Simulation summary

crystal  method  remark  result
vacancy–substitutional complex V_S–Si_Mo in a freestanding 2H-MoS2 sheet  rev-vdW-DF2  not checked against measurements  formation energy when neutral (from diamond-structure Si, bcc Mo and α-S) 5.26 eV
P on Se's site in free-standing monolayer WSe2 (2H) under 4% biaxial tension  rev-vdW-DF2  a lower bound, as the guest's own compounds aren't counted; not checked against measurements  E_f(q=0) under W-rich conditions with black P as the P reference 0.59 eV; E_f(q=0) under Se-rich conditions with black P as the P reference 1.27 eV